Simulation summary

DD-PBE0 on HSE06 geometries run on monoclinic gallium(III) oxide, Be–C defect pair (Be_{Ga}–C_{O}), charge 0, spin 1/2, on the Ga site with 4 O at a mean 1.84 Å and the O site with 3 Ga at a mean 1.87 Å, about C1 symmetry, nucleus: Ga with 4 O at 1.83 to 1.87 Å, 4.75 Å from the atom with the most spin (remark: this charge is never the stable one) finished: nuclear quadrupole coupling constant (NQCC) of gallium-69 = 19.6 MHz, net unpaired spin inside the atomic Voronoi polyhedron = 0.002 electrons